First-principles data

Task: estimate the r2SCAN result for HfNi2Si2 [#139] (at 10 GPa).
Answer: volume 12.7 Å³/atom

Q: What does LDA give for hexagonal diamond silicon (+2% biaxial strain in the (11-20) plane)?
A: The lowest optical phonon at the zone centre (negative if imaginary) is 102.5 cm⁻¹.